Simulation summary

orthorhombic NpBaLiSe$_{3}$ in No. 63; r2SCAN+rVV10; m$_{e}$*: 0.44 mₑ